Sc6CoNi3Zn2 in I4mm
functional: PET-OMat-S (machine-learned potential)
volume: 17 Å³/atom